First-principles data

crystal; symmetry; theory; result
Mn3Pd12Ge; P4/mmm; r2SCAN + SOC; "magnetic anisotropy constant -0.44 MJ/m³; magnetic anisotropy energy -0.22 meV per magnetic atom"
NbMnRhGa; F-43m; r2SCAN + SOC; "magnetic anisotropy constant -0.19 MJ/m³; magnetic anisotropy energy -0.071 meV per magnetic atom"
IrV2S4; C2/m; r2SCAN + SOC; "magnetic anisotropy constant 1.58 MJ/m³; magnetic anisotropy energy 0.56 meV per magnetic atom"
Mn2Pt9Bi; P4/mmm; r2SCAN + SOC; "magnetic anisotropy constant 0.29 MJ/m³; magnetic anisotropy energy 0.17 meV per magnetic atom; magnetic anisotropy field 1.2 T; magnetic hardness parameter 0.99; bound on the energy product 75 kJ/m³"